Computed values

Calculations on As substituting for Ge in Hf3Zr2Ge3 (P63/mcm) (1 in 12) with r2SCAN+SOC yield a mean density of states in a window of roughly ±0.4 eV centred on E_F of 0.495 states/eV per atom.
With DFT (PBEsol), we obtain for the (11-20) Pt2Sn3 surface (R-3c) (10.2 Å thick film) an electron work function of 4.21 eV.
Calculations on Cu substituting for Co (site 3 of 3) in WCo3 (I4/mmm) (1 in 24) with DFT (PBEsol) yield a lattice constant a of 3.566 Å, a lattice parameter c of 14.16 Å, a ⟨d_NN⟩ (dopant site, 12-fold coordination) of 2.536 Å and a relative change in mean atomic volume of 0.413 %.
Calculations on MoWIr4Al2 (P4/mmm) with r2SCAN meta-GGA yield a lattice constant a of 4.022 Å, a lattice parameter c of 7.003 Å, a ρ of 16.16 g/cm³, an average nearest-neighbor distance ⟨d_NN⟩ of 2.626 Å and a mean separation ⟨d⟩ between tungsten and its 12 closest neighbors of 2.782 Å.
Calculations on a Sb atom occupying a Te lattice site (site 2 of 2) in Cd7S2Se3Te2 (Cm) (1 of 6 replaced) with HSE06 hybrid DFT yield an energy of substitution of 1.81 eV.
With DFT (PBEsol), we obtain for HgCoC4N4S4 (C2) (remark: doubtful: it relaxed to a cell whose proportions differ from the given one's by over 8%) a highest spin moment of any atom of 2.267 Bohr magnetons.
With TASK, we obtain for the (010) Sc4SbBi3 surface (P2/c) (8.3 Å thick film) an electron work function of 3.71 eV.
Calculations on MgCoCrS4 (Imma) with r2SCAN+rVV10 yield a highest spin moment of any atom of 2.841 Bohr magnetons.